Calculated properties

r2SCAN+rVV10 run on amorphous Nb2O5, one H2 molecule, at one cell's lowest site, centred 2.62 Å from the nearest atom of the undisturbed glass, closest contact H to O 2.45 Å, at rest (remark: a learned potential made the glass) finished: harmonic wavenumber of the guest with the glass held still (highest mode) = 4230 cm-1, harmonic wavenumber of the guest with the glass held still (2nd highest mode) = 680 cm-1, harmonic wavenumber of the guest with the glass held still (3rd highest mode) = 360 cm-1, harmonic wavenumber of the guest with the glass held still (4th highest mode) = 280 cm-1, harmonic wavenumber of the guest with the glass held still (5th highest mode) = 230 cm-1, harmonic wavenumber of the guest with the glass held still (6th highest mode) = 170 cm-1
PBEsol on r2SCAN+rVV10 geometries run on short-circuited Al(111)/wurtzite Zn0.67Mg0.33O(0001)/Al(111) capacitor, 8 cation planes thick, ordered alloy with zigzag chains of the rarer cation, fcc Al strained to fit the film, single domain (remark: not checked against measurements; an electrode reconstructed; an interface reacted; carriers spilled into the film in r2SCAN+rVV10, so barriers and fields reflect a pinned band edge, not the interface) finished: out-of-plane electric field in the film (negative if it opposes the polarization) = -0.3 MV/cm
ωB97M-V//PBE0-D3(BJ) run on gas-phase reaction [Sn(OMe)2]2 → 2 Sn(OMe)2 (remark: not checked against measurements) finished: dissociation enthalpy at 298 K = 172.9 kJ/mol, Gibbs energy of reaction at 298 K and 1 bar = 116 kJ/mol, Gibbs energy of reaction at 500 K and 1 bar = 75 kJ/mol, Gibbs energy of reaction at 700 K and 1 bar = 35 kJ/mol
r²SCAN run on Al,Ti-codoped polar orthorhombic (Pca2_1) HfO2 with Al on 12.5% and Ti on 6.25% of the cation sites and compensating vacancies on 3.12% of the O sites, σ = 0, Hf26Al4Ti2O62 SQS (one configuration), monodomain, direction 1 = longest axis, direction 3 = +P defined from the fluorite structure (remark: not checked against measurements; the polar phase is strongly distorted) finished: piezoelectric constant d33,f of a clamped film (along c) = -5.84 pm/V
LAK on r2SCAN geometries run on a-InGaO (In:Ga = 2:1), O atom (bonded to 1 In and 2 Ga; 3.35 Å from the defect) at an O vacancy (charge +2; the missing O was bonded to 2 In and 1 Ga; nearest metals Ga at 1.8 Å, In at 2.5 Å, In at 2.6 Å, In at 2.9 Å and In at 3.4 Å) (remark: such values missed their lab check; a learned potential made the glass; includes a lasting rearrangement of the glass) finished: quadrupole coupling C_Q of ¹⁷O = 5.66 MHz
PBEsol run on (Lu, Nb):ZrO2, antipolar orthorhombic Pbca, Lu/(all cations) = 12.5%, Nb/(all cations) = 12.5%, zero pressure, one Zr24Lu4Nb4O64 SQS (remark: not checked against measurements) finished: shortest edge of the pseudocubic cell = 5.019 Å, middle edge of the pseudocubic cell = 5.076 Å, longest edge of the pseudocubic cell = 5.243 Å
transition-state theory on RPBE//r2SCAN+rVV10 run on bare Cu(111) facet, reaction MoCl4* → MoCl3* + Cl* (further dissociation; following MoCl5 → MoCl4* + Cl*; the grafted Mo is bonded to three Cu of the surface), 0.88 nm² supercell (remark: not checked against measurements; a lower path may exist; the saddle may be that of another motion) finished: log10 of the rate constant of crossing the barrier in s⁻¹ (100 °C) = 7.8, log10 of the rate constant of crossing the barrier in s⁻¹ (200 °C) = 8.9, log10 of the rate constant of crossing the barrier in s⁻¹ (300 °C) = 9.6, log10 of the rate constant of crossing the barrier in s⁻¹ (400 °C) = 10.1
PBEsol on r2SCAN+rVV10 geometries run on anatase TiO2 co-doped with 4 Ga and 4 Sb on Ti sites per 8 formula units, most stable configuration found, cell and ions fully relaxed, P2/c symmetry, ideal anatase axes (a ≤ b) (remark: this method missed its lab check) finished: optical permittivity along a = 4.11, optical permittivity along b = 4.11, optical permittivity along c = 4.16
transition-state theory on r2SCAN+rVV10 run on fluorinated monoclinic HfO2(-111), with 18.3 F per nm², ligand transfer F* + SiCl2(CH3)2 → Cl* + SiFCl(CH3)2, which hands Cl to a top Hf atom (originally bonded to 5 F and 3 O), 1.31 nm² cell (remark: this method missed its lab check on barriers; a lower path may exist; the starting site has a lower form; the surface is metastable, as it has a lower form) finished: log10 of the rate of crossing the barrier in s⁻¹ (from the gas at 1 Torr, per free site, 150 °C) = -10.5, log10 of the rate of crossing the barrier in s⁻¹ (from the gas at 1 Torr, per free site, 250 °C) = -8.4, log10 of the rate of crossing the barrier in s⁻¹ (from the gas at 1 Torr, per free site, 350 °C) = -7.0, log10 of the rate constant of crossing the barrier in s⁻¹ (from the adsorbed state, 150 °C) = -4.8, log10 of the rate constant of crossing the barrier in s⁻¹ (from the adsorbed state, 250 °C) = -1.6, log10 of the rate constant of crossing the barrier in s⁻¹ (from the adsorbed state, 350 °C) = 0.5
r2SCAN + T-matrix and Boltzmann transport run on wurtzite ZnO (P63mc), La on Zn's site, charge +1, no free-carrier scattering, 1e20 defects/cm³ (remark: this method missed its lab check on dopants that give free carriers; the defect's scattering is probably a little low) finished: mean phonon-defect scattering rate from the force-constant change alone (1.5 THz) = 25 ns⁻¹, mean phonon-defect scattering rate from the force-constant change alone (2 THz) = 130 ns⁻¹, mean phonon-defect scattering rate from the force-constant change alone (3 THz) = 58 ns⁻¹, mean phonon-defect scattering rate from the force-constant change alone (4 THz) = 35 ns⁻¹
transition-state theory on HSE06-D3(BJ)//r2SCAN+rVV10 run on amorphous Al2O3 film surface with an areal OH density of 7.2/nm², reaction HfCp2Me2 → Hf(C5H5)2Me* + Me* (HfCp2Me2 = bis(cyclopentadienyl)dimethylhafnium), 10 Pa gas pressure, 1.11 nm² cell (remark: r2SCAN+rVV10 missed its lab check on sticking probabilities; includes a surface proton's move; one patch of a glass that a learned potential made; other bonds change too; the product can fall back, so it assumes a further step that takes 1 s; the slab has a lower form; with estimated vibrations) finished: log10 of the net rate per site in s⁻¹, ignoring competing reactions (150 °C) = -4.6, log10 of the net rate per site in s⁻¹, ignoring competing reactions (250 °C) = -4.2, log10 of the net rate per site in s⁻¹, ignoring competing reactions (350 °C) = -4.1, log10 of the net rate per site in s⁻¹, ignoring competing reactions (450 °C) = -4.9
harmonic transition-state theory on rev-vdW-DF2 run on iodine transfer from adsorbed SiIOH to the Si-terminated (10-11) surface of hexagonal MoSi2 to form adsorbed SiOH (remark: this method missed its lab check on barriers; the surface itself rearranges; the saddle has no imaginary mode on a rigid slab; the barrier may be too low, as DFT didn't follow the whole path) finished: log10 of the backward rate constant in s⁻¹ (300 °C, per site at unit coverages) = 5.3
B2GP-PLYP-D3(BJ)//ωB97X-D3(BJ) run on gaseous SiHEt2, name: diethylhydridosilicon (remark: not checked against measurements) finished: vertical ionization energy = 7.43 eV, adiabatic ionization energy = 6.50 eV, vertical electron affinity = 0.36 eV, anion vertical detachment energy = 1.44 eV
ωB97M-V/C-PCM//B3LYP-D4 with no outer waters run on the aqueous equilibrium [TaF5(H2O)2] + F⁻ ⇌ [TaF6]⁻ + 2 H2O (remark: the same calculation in ωB97M-V/SMD missed its lab check) finished: log10 of the binding constant at 25 °C = 33.2
ωB97M-V//PBE0-D3(BJ) run on gas-phase reaction Ti(NMe2)2(OiPr)2 → Ti(NMe2)(OiPr)2 + NMe2 (remark: not checked against measurements; unsure, as CCSD(T) disagrees) finished: bond dissociation enthalpy at 298 K = 291.3 kJ/mol, Gibbs energy of reaction at 298 K and 1 bar = 231 kJ/mol, Gibbs energy of reaction at 500 K and 1 bar = 190 kJ/mol, Gibbs energy of reaction at 700 K and 1 bar = 149 kJ/mol
CCSD(T)//ωB97X-D3(BJ) run on gas-phase ion-pair dissociation e⁻ + TiFCl3 → TiFCl2⁺ + Cl⁻ + e⁻ (remark: not checked against measurements; some of this molecule's thresholds have a large triples correction) finished: thermochemical threshold energy at 0 K = 9.50 eV
HISS run on 4H-silicon carbide, silicon-site palladium, h configuration on the Si sublattice, M(q = 0) = 2 μ_B, M(q = -1) = 3 μ_B finished: mass-weighted displacement ΔQ between the charge states (0/-1) = 0.67 amu^½ Å, largest displacement of an atom between the charge states (0/-1) = 0.09 Å
HSE06 (partly with r2SCAN force constants) + T-matrix and Boltzmann transport run on wurtzite gallium(III) nitride, gallium-site tin, direction-averaged, q = +1, n_def = 1e20 cm⁻³, carrier-phonon scattering not included (remark: the same calculation in r2SCAN missed its lab check on dopants that give free carriers; the defect's scattering is probably a little low) finished: lattice thermal conductivity at 300 K (with only the defect's force-constant change) = 208 W/(m K)
transition-state theory on rev-vdW-DF2//r2SCAN+rVV10 run on amorphous SiO2 with 4.1 OH per nm², bis(ethylcyclopentadienyl)ruthenium adsorbed on a full inhibitor layer of 1,3-diisopropylimidazol-2-ylidene (bound by IiPr + H* → C9H17N2*; 0.7 per nm²), 1.45 nm² cell (remark: not checked against measurements; one patch of a glass that a learned potential made; the slab has a lower form; with estimated vibrations) finished: Arrhenius activation energy of molecular desorption (250 °C) = 0.72 eV, log10 of the rate constant of molecular desorption in s⁻¹ (150 °C) = 9.7, log10 of the rate constant of molecular desorption in s⁻¹ (250 °C) = 11.3, log10 of the rate constant of molecular desorption in s⁻¹ (350 °C) = 12.4
PBEsol on r2SCAN geometries run on Au_Ta in a-Ta4N5, arithmetic mean over sites (remark: not checked against measurements; a learned potential made the glass) finished: substitution energy (against bulk Au and bulk Ta) = 3.18 eV
B2GP-PLYP-D3(BJ)//ωB97X-D3(BJ) run on gas-phase ion-pair dissociation e⁻ + CHFBr2 → CHBr2⁺ + F⁻ + e⁻ (remark: not checked against measurements) finished: thermochemical threshold energy at 0 K = 9.17 eV
r²SCAN run on amorphous 2:2:1 indium-gallium-zinc oxide, O atom (bonded to 1 In, 1 Ga and 2 Zn at 1.89 to 2.39 Å), defect-free, melt-quenched sample 4 (remark: such values missed their lab check; a learned potential made the glass) finished: quadrupole coupling C_Q of ¹⁷O = -2.34 MHz, field-gradient asymmetry η = 0.15
TASK on r2SCAN geometries run on 4H-SiC (P63mc) with Sn on 2.78% of the C sites (1.3×10²¹ cm⁻³), periodic array of neutral dopants, site beside 4 Si (hexagonal), at the undoped r2SCAN lattice, site symmetry 3m, no spin-orbit coupling (remark: not checked against measurements; another form is close in energy, and other methods may prefer it) finished: number of free carriers per dopant in the host's bands = 0.00
LC-ωPBE-D3(BJ)/SMD//B3LYP-D4 run on Y–O bond cleavage by HF in the yttrium silicate cluster model Y(OH)2(H2O)-OSi(OH)3 in aqueous solution, 3 additional explicit water molecules, 1 M etchant, pathway in which the metal first binds the incoming group (remark: this method missed its lab check; includes the metal's uptake of water; the metal may hold too few waters; forms with a further bridge, which can be much lower, were left out) finished: Gibbs energy of the reactant complex relative to the separated reactants (25 °C) = -71.6 kJ/mol, Gibbs energy of the first transition state relative to the separated reactants (Y-F forms, 25 °C) = -47.4 kJ/mol, Gibbs energy of the first intermediate relative to the separated reactants (with the bond whole and a new group other than water on the metal, 25 °C) = -93.8 kJ/mol, Gibbs energy of the second transition state relative to the separated reactants (2 H transfers, 25 °C) = -67.1 kJ/mol, Gibbs energy of the second intermediate relative to the separated reactants (with the bond whole and a new group other than water on the metal, 25 °C) = -69.2 kJ/mol, Gibbs energy of the third transition state relative to the separated reactants (Y-O breaks, 25 °C) = -50.9 kJ/mol
detailed balance with unit sticking on optB88-vdW//rev-vdW-DF2 run on CH3NH2 adsorbed on Si-terminated TaSi2(10-12) (remark: the same calculation in rev-vdW-DF2 missed its lab check on binding energies) finished: log10 of the desorption rate constant in s⁻¹ (200 °C) = 6.8, log10 of the desorption rate constant in s⁻¹ (300 °C) = 8.5, log10 of the desorption rate constant in s⁻¹ (400 °C) = 9.7
rev-vdW-DF2//r2SCAN+rVV10 run on HI adsorbed on clean Si(100)-(2×2), primitive cell, buckled dimers, intact molecule, surface coverage 0.85 nm^-2 (remark: the same calculation in r2SCAN+rVV10 missed its lab check; at best metastable, as a reacted form is lower in r2SCAN+rVV10) finished: adsorption energy (negative if bound) = -0.25 eV
r2SCAN + spin-orbit coupling run on B3 Ru2 (P6_3/mmc), r2SCAN lattice parameters and atomic positions finished: product ρλ of resistivity and mean free path (constant mean free path, along a) = 13.1 ×10⁻¹⁶ Ω m², product ρλ of resistivity and mean free path (constant mean free path, along c) = 19.7 ×10⁻¹⁶ Ω m², product ρλ of resistivity and mean free path (constant mean free path, from the conductivity's mean over directions) = 14.8 ×10⁻¹⁶ Ω m²
PW6B95-D3(BJ)//ωB97X-D3(BJ) run on gas-phase protolysis Rh(cod)Cp + HCl → Rh(cod)Cl + CpH, cod: 1,5-cyclooctadiene (remark: the same calculation in ωB97M-V missed its lab check on activation energies) finished: activation enthalpy at 298 K (from separated reactants, singlet path) = 75.5 kJ/mol
PBEsol run on wurtzite-type ZnO containing Ga at 8.33% of cation sites and charge-balancing cation vacancies at 4.17% of cation sites, zero pressure, one Zn42Ga4O48 SQS (remark: not checked against measurements; the gap is narrow, which makes responses unsure) finished: electromechanical coupling kt² = 7.5 %
r²SCAN run on interstitial O at the (113) twin boundary in C54 TiSi2, most stable interstitial site, one solute atom per 0.72 nm², with a the shortest axis and c the longest (remark: not checked against measurements) finished: segregation energy from an interstitial site in bulk TiSi2 (negative if bound) = -2.10 eV
harmonic transition-state theory on optB88-vdW//rev-vdW-DF2 run on splitting of chemisorbed CHCHCHCCH into adsorbed CHCCHCHC and a hydrogen adatom on Si-terminated NbSi2(10-12) (remark: the same calculation in rev-vdW-DF2 missed its lab check on barriers) finished: log10 of the forward rate constant in s⁻¹ (200 °C) = 4.2, log10 of the forward rate constant in s⁻¹ (300 °C) = 5.8, log10 of the forward rate constant in s⁻¹ (400 °C) = 6.9, log10 of the backward rate constant in s⁻¹ (300 °C, per site at unit coverages) = 6.0
rev-vdW-DF2 run on CH3C(C)CH adsorbed on the Ru(10-15) surface finished: net Bader charge on the adsorbate = -0.76 e, work function change on adsorption (one adsorbate per 1.35 nm²) = -0.25 eV, highest harmonic wavenumber of the adsorbate = 3017 cm-1